{"formula": "a-MgSiO₃", "case": "reaction Mg-O + NH3 → Mg-NH2 + H-O of one molecule with one Mg-O bond, one representative site: d(Mg–O) = 2.19 Å, attacked Mg neighbors 6 O, leaving O neighbors 1 Si + 3 Mg, ∠Mg–O–X = 90°, 90°, 99° from this bond", "xc": "r2SCAN+rVV10", "remark": "a learned potential made the glass; other bonds change too", "zero-point correction ΔE_ZPE for the intact molecule adjacent to the bond before reaction (vs. isolated molecule and pristine glass) [eV]": 0.13, "ZPE correction to ΔE_rxn (relative to the separated gas molecule and glass) [eV]": 0.10}